Simulation summary

surface reaction CH3NH* → CH3N* + H* on the Si-terminated IrSi(011) surface (axes b < a < c) / rev-vdW-DF2 (remark: this method missed its lab check) / activation barrier from the adsorbed reactant 1.44 eV
acid-base equilibrium [SbF2(OH)2]⁻ + H2O ⇌ H⁺ + [SbF2(OH)3]²⁻ in water / PBE0-D3(BJ)/SMD//B3LYP-D4 with 12 explicit outer waters (remark: the same calculation in ωB97M-V/SMD missed its lab check; the method's mean absolute error on like measurements is 2.2 log units; a species often fell apart among outer waters) / pKa at 25 °C 11.4
breakdown of SiCl2SiCl3 already adsorbed on Ni/Si-terminated NiSi(111) into SiCl3* and SiCl2* / harmonic transition-state theory on optB88-vdW//rev-vdW-DF2 (remark: the same calculation in rev-vdW-DF2 missed its lab check on barriers; an earlier saddle may be higher) / log10 of the forward rate constant in s⁻¹ (200 °C) 6.2 / log10 of the forward rate constant in s⁻¹ (300 °C) 7.3 / log10 of the forward rate constant in s⁻¹ (400 °C) 8.0 / log10 of the backward rate constant in s⁻¹ (300 °C, per site at unit coverages) 0.8
F segregated at the Σ9 (114)[1-10] symmetric tilt grain boundary in fcc Rh, area per solute atom of 1.23 nm² / r2SCAN (remark: not checked against measurements; the host has moments that may be an artifact; the fracture surfaces are metastable) / free-surface segregation energy from a substitutional site in bulk Rh (negative if bound) (solute at its most stable site on either fracture surface) -4.30 eV
hydrogenated amorphous silicon nitride (SiN:H) with 20% H (modelled as Si44N62H26), reaction Si-N + H2O → Si-OH + H-N of one molecule with one Si-N bond, at one 1.74 Å bond picked for a low transition state, with the attacked Si bonded to 4 N, and the leaving N to 1 H and 2 Si at angles of 115° and 124° to the bond, before the molecule comes / r2SCAN+rVV10 (remark: the glass is a bond-switching model) / Bader charge of the attacked Si 3.06 e / Bader charge of the leaving N -1.96 e
MgO in Fm-3m, C on O's site, charge -1, spin 1/2, about D3d symmetry, nucleus: Mg with 5 O at 2.10 to 2.17 Å and 1 C at 2.11 Å, 2.11 Å from the atom with the most spin, mean of 6 alike / r2SCAN on HSE06 geometries (remark: the isotropic part lacks core polarization) / isotropic ²⁵Mg hyperfine coupling a -6.83 MHz / axial ²⁵Mg hyperfine coupling b (A∥ = a + 2b) -1.37 MHz
a 5-atom Ru cluster on bare θ-TaN(0001), ending in Ta, lowest heaped or upright form / PBEsol / shortest Ru-Ru distance within the cluster 2.32 Å / shortest distance to a surface Ta atom 2.40 Å / net Bader charge on the cluster -2.77 e / net Hirshfeld spin moment on the cluster 0.0 μB / adhesion energy against the free cluster frozen in this shape (positive if bound) 20.38 eV
Si (elemental silicon), Co_Si, charge -2, spin 3/2, about Td symmetry, nucleus: Co with 4 Si at 2.31 Å, part of the defect and with the most spin / r2SCAN on HSE06 geometries (remark: transition-metal guests' couplings missed their lab check; sensitive to the k-mesh; the orbital term is left out, and may be large; in a test radical the isotropic part was over 25% off the all-electron value) / isotropic ⁵⁹Co hyperfine coupling a -36.6 MHz / axial ⁵⁹Co hyperfine coupling b (A∥ = a + 2b) 0.00 MHz
polar orthorhombic (Pca21) Hf0.5Zr0.5O2 with Ba on 6.25% of the cation sites and Ta on 12.5% of the cation sites, stress-free, one quasi-random Hf13Zr13Ta4Ba2O64 cell / HSE06 (remark: not checked against measurements) / mean optical permittivity 4.61
gas-phase dissociative ionization e⁻ + AcOMe → CH3OCO + CH3⁺ + 2 e⁻, parent molecule: methyl acetate / ωB97M-V//ωB97X-D3(BJ) / thermochemical threshold energy at 0 K 13.80 eV
unfunctionalized TiN(100), ordered monolayer of the carboxylic acid C9H18O2 (R-COOH → RCOO* + ½ H2, R = octyl), 2-molecule cell, 4.48 molecules/nm² / optB88-vdW on rev-vdW-DF2 geometries (remark: this kind of calculation missed its lab check; such changes were mostly too negative; noisy by about 0.05 eV) / change in work function on coating 0.15 eV
gas-phase ligand exchange between Al(C2H5)3 and AlH3 to form AlH(C2H5)2 and AlH2(C2H5) / r2SCAN-D4//ωB97X-D3(BJ) (remark: not checked against measurements) / transition-state enthalpy at 298 K (relative to the separated reactants, singlet path, step 2 of 2) -74.0 kJ/mol
methylated a-SiO2 representing SiOCH, with surface densities of 2.8 nm⁻² for Si-CH3 and 1.4 nm⁻² for OH, reaction O-[C3H9Si]* + Hf(NMe2)4 → O-Hf(NMe2)3* + [C3H9Si]NMe2 (Hf(NMe2)4 = tetrakis(dimethylamido)hafnium) at a full inhibitor layer of (dimethylamino)trimethylsilane (bound by SiMe3(NMe2) + H* → SiC3H9* + C2H7N; 0.7 per nm²), simulation cell cross-section 1.45 nm² / ωB97M-V//r2SCAN+rVV10 (remark: not checked against measurements; one patch of a glass that a learned potential made; the slab may have a lower form) / reaction energy (from the separated reactants to the adsorbed products) -1.05 eV / reaction energy (from the separated reactants to the separated products) -0.64 eV
GaAs (gallium monoarsenide), Mo_Ga, q = +1, 2S = 2, no scattering by free electrons or holes / r2SCAN + T-matrix and Boltzmann transport (remark: this method missed its lab check on dopants that give free carriers; the defect's scattering is probably a little low; leaves out scattering by the defect's spin or reorientation) / lattice thermal conductivity at 300 K (1e17 defects/cm³) 42.6 W/(m K) / lattice thermal conductivity at 300 K (1e18 defects/cm³) 42.4 W/(m K) / lattice thermal conductivity at 300 K (1e19 defects/cm³) 41.0 W/(m K) / lattice thermal conductivity at 300 K (1e20 defects/cm³) 32.3 W/(m K) / lattice thermal conductivity at 300 K (1e21 defects/cm³) 15.5 W/(m K)
the gas-phase reaction SiCl3(StBu) → SiCl3(SH) + Me2C=CH2 / transition-state theory on CCSD(T)//PBE0-D3(BJ) (remark: not checked against measurements) / log10 of the high-pressure rate constant in s⁻¹ (200 °C) -7.5 / log10 of the high-pressure rate constant in s⁻¹ (300 °C) -3.7 / log10 of the high-pressure rate constant in s⁻¹ (400 °C) -1.1
aqueous cleavage of the Si-H bond of Si-H on the dimer of a nine-atom cage cut from Si(100) and capped with H (a cluster model of silicon) by F⁻, 3 extra explicit H2O, [etchant] = 1 M, associative pathway / ωB97M-V/SMD//B3LYP-D4 (remark: this method missed its lab check; B3LYP-D4 and ωB97M-V disagree, so the saddle may be misplaced; a lower path may exist) / Gibbs energy barrier at 25 °C (largest rise from the reactants or any minimum reached first) 146.6 kJ/mol / log10 of the Eyring rate per bond in s⁻¹ (25 °C, 1 mol/L of etchant) -12.9 / log10 of the second-order Eyring rate constant per bond in L mol⁻¹ s⁻¹ (25 °C, dilute limit) -12.9
diffusion of the Al vacancy along the coincidence interface of Al3Sc(111) with Ta-terminated WC-type TaN(0001), 1:4 heterointerface supercell, azimuthal angle 0°, misfit strain of -1.6% and -1.6% accommodated in TaN / RPBE (remark: the same calculation in r2SCAN missed its lab check; an idealized interface) / migration barrier (along [10-1]) 0.98 eV / migration barrier (along [-12-1]) 0.98 eV / migration barrier in the easiest direction minus the bulk's 0.07 eV / migration barrier in the easiest direction minus the bulk's, plus the segregation energy 0.37 eV
β-Si3N4 in P63/m, vacancy of N, charge +2, spin 1/2, on the N site with 3 Si at a mean 1.73 Å, about Cs symmetry, nucleus: Si with 3 N at 1.68 Å, 3.5 Å from the atom with the most spin / HSE06 (remark: this charge is never the stable one) / net spin on the atom (in its Voronoi cell) 0.195 electrons / net s spin on the atom (in its PAW sphere) 0.009 electrons / net p spin on the atom (in its PAW sphere) 0.032 electrons / net d spin on the atom (in its PAW sphere) 0.011 electrons
cuprite red copper oxide, Sn_Cu / r2SCAN with HSE06 band edges (remark: a charge may not be stable) / lowest stable charge -1 e
In2O3(111) (bixbyite, hydroxylated, bridging OH: 3.4 nm⁻²), surface In atom (bonded to 5 O, and to S of the adsorbate; 1.6 Å below the adsorbate-free surface's top heavy atom) beside reacted EtSH (split into C2H5S (on In) and H (on O)), surface concentration Γ = 0.56 nm⁻² / PBEsol ΔSCF on r2SCAN+rVV10 geometries (remark: its lab check passed, but had no case like this; its calibration, in a metal, may not carry over; other products may be lower) / core-level In 3d5/2 binding energy (from the vacuum level of the adsorbate-free surface, calibrated to one measured line) 448.55 eV
polar dissociation of an isolated CrOF molecule to CrF⁺ and O⁻ by electron impact / B2GP-PLYP-D3(BJ)//ωB97X-D3(BJ) (remark: not checked against measurements; spin-contaminated) / thermochemical threshold energy at 0 K 11.41 eV
polar orthorhombic (Pca21) HfO2 with Sn on 25% of the cation sites, zero stress, one Hf24Sn8O64 special quasirandom structure (SQS) / r2SCAN+rVV10 / mean static permittivity (at fixed strain) 21.8 / static permittivity along the long axis a (at fixed strain) 17.8 / static permittivity along b (at fixed strain) 22.5 / static permittivity along the polar axis c (at fixed strain) 24.9
Ge in Fd-3m, Ga on Ge's site at the coherent twin boundary on (111), charge -1 / HSE06 on r2SCAN geometries (VASP) (remark: not checked against measurements) / segregation energy (on the site nearest the fault plane, negative if bound) 0.010 eV / segregation energy (on the lowest site near the fault, negative if bound) 0.001 eV
a-InGaZnO4, quenched sample no. 4, free of defects / HSE06 ΔSCF on r2SCAN geometries (remark: such values missed their lab check; a learned potential made the glass) / change in the mean binding-energy difference O 1s less In 3d (relative to crystalline In2O3) 0.20 eV / change in the mean binding-energy difference O 1s less Ga 2p (relative to crystalline β-Ga2O3) -0.23 eV / change in the mean binding-energy difference O 1s less Zn 2p (relative to crystalline ZnO) -0.41 eV